DFT results

Compound; Space group; System; Theory; Mean radial shift ⟨Δr⟩ of the defect's first neighbours (negative if inward) [Å]; Greatest distance moved by any host atom [Å]
ordered Hf₀.₅Zr₀.₅C; P4/mmm; neutral zirconium vacancy (V_Zr), 32-atom cell; DFT-PBE; 0.090; 0.093
GeSi₅C₅Sn; P3m1; neutral silicon vacancy (V_Si) (site 4 of 5), 36-atom cell; DFT-PBEsol; 0.205; 0.346
AlGa₂PAs₂; P3m1; neutral aluminum vacancy (V_Al), 24-atom cell; DFT-PBEsol; -0.223; 0.238
PtMo₂TiS₈; P3m1; neutral antisite sulfur on the molybdenum sublattice (S_Mo) (site 1 of 2), 36-atom cell; PBE+D3(BJ); 0.087; 0.286